DFT results

Rb2NaP in P63/mmc, +0.75% biaxial strain in the (0001) plane by r²SCAN -> lowest optical phonon at the zone centre (negative if imaginary) 51.83 cm⁻¹